Computed values

Wulff shape of antipolar orthorhombic (Pbca) Hf0.5Zr0.5O2, long axis a, with water at a chemical potential of -1.5 eV from a free molecule's energy at 0 K, built from the faces (001), (010), (011), (100), (201), (210), (211) by r²SCAN+rVV10 (remark: not checked against measurements) => area share of the (211) faces 43 %, area share of the (100) faces 7 %, area share of the (001) faces 11 %, area share of the (011) faces 7 %, area share of the (201) faces 9 %